Within r2SCAN+rVV10, orthorhombic BaSiN₂(010) covered by cubic Au(111) is found to have a shortest nearest-neighbor distance across the interface of 3.31 Å and a dipole-induced potential shift at the interface of 3.38 eV.

Within r2SCAN+rVV10, monoclinic LaVO₄(001) covered by cubic NiSi₂(111) is found to have a shortest nearest-neighbor distance across the interface of 1.68 Å and a dipole-induced potential shift at the interface of 0.54 eV.

Within r2SCAN+rVV10, Pnnm CrB4(100) on Pnma AlO2H(100) is found to have a shortest nearest-neighbor distance across the interface of 1.87 Å and a dipole-induced potential shift at the interface of 0.90 eV.

trigonal AlAsO₄(0001) covered by hexagonal TaSi₂(0001) was studied in r2SCAN+rVV10, where its shortest nearest-neighbor distance across the interface equals 1.80 Å and its dipole-induced potential shift at the interface equals 0.27 eV.

Within r2SCAN+rVV10, orthorhombic Ca₃SiO(001) covered by cubic LuMg(110) is found to have a shortest nearest-neighbor distance across the interface of 2.97 Å and a dipole-induced potential shift at the interface of 1.62 eV.

P213 PdGa(100) on C2/c LaNbO4(110) was studied in r2SCAN+rVV10, where its shortest nearest-neighbor distance across the interface equals 1.95 Å and its dipole-induced potential shift at the interface equals 1.73 eV.

Within r2SCAN+rVV10, trigonal HfS₂(0001) covered by cubic YPt₂(111) is found to have a shortest nearest-neighbor distance across the interface of 2.33 Å and a dipole-induced potential shift at the interface of -1.44 eV.

Within r2SCAN+rVV10, cubic GaN(110) covered by orthorhombic SrRuO₃(100) is found to have a shortest nearest-neighbor distance across the interface of 1.86 Å and a dipole-induced potential shift at the interface of -0.30 eV.

Within r2SCAN+rVV10, Cmcm Zr3AlN(001) on Cmc21 Ge2ON2(100) is found to have a shortest nearest-neighbor distance across the interface of 2.13 Å and a dipole-induced potential shift at the interface of -2.85 eV.

Within r2SCAN+rVV10, tetragonal AgAlS₂(101) covered by cubic Th(110) is found to have a shortest nearest-neighbor distance across the interface of 2.82 Å and a dipole-induced potential shift at the interface of -1.00 eV.

Cmcm TiSi2(010) on Fm-3m MnS(100) was studied in r2SCAN+rVV10, where its shortest nearest-neighbor distance across the interface equals 2.42 Å and its dipole-induced potential shift at the interface equals -0.43 eV.

Pm-3m Pd3Sn(110) on C2 BaTi2O5(10-1) was studied in r2SCAN+rVV10, where its shortest nearest-neighbor distance across the interface equals 2.09 Å and its dipole-induced potential shift at the interface equals 0.69 eV.

orthorhombic LaLuO₃(100) covered by cubic LaMg(110) was studied in r2SCAN+rVV10, where its shortest nearest-neighbor distance across the interface equals 2.27 Å and its dipole-induced potential shift at the interface equals 1.49 eV.

Within r2SCAN+rVV10, tetragonal HfO₂(001) covered by trigonal Ti₆O(0001) is found to have a shortest nearest-neighbor distance across the interface of 2.07 Å and a dipole-induced potential shift at the interface of 0.96 eV.

orthorhombic CaNb₂O₄(011) covered by cubic Cu(111) was studied in r2SCAN+rVV10, where its shortest nearest-neighbor distance across the interface equals 2.00 Å and its dipole-induced potential shift at the interface equals 1.61 eV.

orthorhombic RuAl₂(111) covered by cubic YSb(100) was studied in r2SCAN+rVV10, where its shortest nearest-neighbor distance across the interface equals 2.58 Å and its dipole-induced potential shift at the interface equals -0.29 eV.

hexagonal MoSe₂(0001) covered by orthorhombic NbB(001) was studied in r2SCAN+rVV10, where its shortest nearest-neighbor distance across the interface equals 2.65 Å and its dipole-induced potential shift at the interface equals -0.97 eV.

Fm-3m Au(100) on I4/mcm AgAuF4(101) was studied in r2SCAN+rVV10, where its shortest nearest-neighbor distance across the interface equals 2.18 Å and its dipole-induced potential shift at the interface equals -2.07 eV.

tetragonal CuAlSe₂(101) covered by monoclinic NbAs₂(20-1) was studied in r2SCAN+rVV10, where its shortest nearest-neighbor distance across the interface equals 2.36 Å and its dipole-induced potential shift at the interface equals 0.38 eV.

cubic MgIn₂S₄(100) covered by cubic RhSi(100) was studied in r2SCAN+rVV10, where its shortest nearest-neighbor distance across the interface equals 2.20 Å and its dipole-induced potential shift at the interface equals -0.94 eV.

Pm-3m FeNi3(100) on Pm-3m TlCl(100) was studied in r2SCAN+rVV10, where its shortest nearest-neighbor distance across the interface equals 2.78 Å and its dipole-induced potential shift at the interface equals 1.28 eV.

cubic CsH(110) covered by monoclinic MoTe₂(001) was studied in r2SCAN+rVV10, where its shortest nearest-neighbor distance across the interface equals 3.46 Å and its dipole-induced potential shift at the interface equals 1.70 eV.

cubic CdTe(100) covered by cubic TiC(100) was studied in r2SCAN+rVV10, where its shortest nearest-neighbor distance across the interface equals 2.39 Å and its dipole-induced potential shift at the interface equals -0.41 eV.

Within r2SCAN+rVV10, Fm-3m NbN(100) on F-43m GaP(110) is found to have a shortest nearest-neighbor distance across the interface of 2.58 Å and a dipole-induced potential shift at the interface of -1.85 eV.